First-principles data

With DSH, we obtain for Cs2SeCl4Br2 (space group I4/mmm) (-1.5% biaxial strain in the (001) plane) a theoretical band gap of 3.89 eV. With RS-DDH, we obtain for PNO (space group I212121) (-1.6% uniaxial strain along [100]) a theoretical band gap of 8.07 eV. With DFT (PBEsol), we obtain for PdAl (space group P2<sub>1</sub>3) a theoretical band gap of 0.00 eV. With DFT (PBEsol), we obtain for ordered In<sub>0.2</sub>Al<sub>0.8</sub>P<sub>0.4</sub>Sb<sub>0.6</sub> (space group R3m) a theoretical band gap of 0.00 eV. Calculations on Ba2Sr2P2O (space group I4/mmm) (+2% biaxial strain in the (001) plane, other dimensions held) with RS-DDH yield a theoretical band gap of 1.49 eV. Calculations on CaRuSn (space group P4/nmm) with DFT (r2SCAN) yield a theoretical band gap of 0.00 eV. With DFT (PBEsol), we obtain for Sb6GaP4As3 (space group R3m) (on the lattice of In6GaP4As3) a theoretical band gap of 0.00 eV. Calculations on Ca<sub>2</sub>Ti<sub>3</sub>O<sub>8</sub> (space group C2/m) (pressure: 15 GPa) with GLLB-SC yield a theoretical band gap of 5.16 eV. With r2SCAN+D3(BJ), we obtain for ordered InSe<sub>2.5</sub>S<sub>0.5</sub> (space group P1) (uniaxial [001] strain of +2%) a theoretical band gap of 0.85 eV. With TASK, we obtain for Ba<sub>5</sub>In (space group P4/mmm) (+2.4% (100) biaxial strain) a theoretical band gap of 0.00 eV. Calculations on Zr2AuGa (space group Cmmm) with HSE03 yield a theoretical band gap of 0.00 eV. Calculations on NaLi<sub>2</sub>BrI<sub>2</sub> (space group I4/mmm) with hybrid DFT (HSE06) yield a theoretical band gap of 5.01 eV. With M06-SX, we obtain for O1-NiO<sub>2</sub> (space group P-3m1) a theoretical band gap of 3.12 eV. With DFT (PBEsol), we obtain for CuV2O6 (space group P-1) (+0.5% uniaxial strain along [001]) a theoretical band gap of 0.53 eV. With BEEF-vdW, we obtain for Ti2S3Te (space group P3m1) a theoretical band gap of 0.00 eV. Calculations on ScSCl (space group Pmmn) with HSE06+D3 yield a theoretical band gap of 3.16 eV. Calculations on BaSi2 (space group P63/mmc) with r2SCAN-L yield a theoretical band gap of 0.00 eV. As measured, BaSi2 (phase not stated) has a band gap of 1.3 eV (indirect, approximate). Calculations on AuCuAl<sub>2</sub>Se<sub>4</sub> (space group I-4) (applied [100]–[001] shear of +2.25%) with SCAN yield a theoretical band gap of 0.91 eV. Calculations on Mn<sub>2</sub>Fe (space group C2/c) with hybrid DFT (HSE06) yield a theoretical band gap of 0.00 eV. Calculations on ordered EuSe<sub>0.5</sub>Te<sub>0.5</sub> (space group Pmmn) with hybrid DFT (HSE06) (remark: doubtful) yield a theoretical band gap of 0.32 eV. Calculations on ordered ScSi<sub>0.5</sub>Ge<sub>0.5</sub>S<sub>3</sub> (space group R3) (keeping the Sc<sub>2</sub>SiGeSe<sub>6</sub> lattice) with HSE06+D3(BJ) yield a theoretical band gap of 2.15 eV. Calculations on ordered Ge<sub>0.25</sub>Sn<sub>0.625</sub>Si<sub>0.125</sub> (space group Cmm2) ((001) biaxial strain, ε<sub>∥</sub> = +3%, ε<sub>⊥</sub> = 0) with MS2 yield a theoretical band gap of 0.00 eV. Calculations on ordered In<sub>0.5</sub>Ga<sub>0.5</sub>BN<sub>2</sub> (space group I-42m) (pressure: 3 GPa) with hybrid DFT (HSE06) yield a theoretical band gap of 3.37 eV. With hybrid DFT (HSE06), we obtain for K<sub>2</sub>SnHfSe<sub>4</sub> (space group P2/m) (applied [100]–[010] shear of +3.38%) a theoretical band gap of 0.61 eV.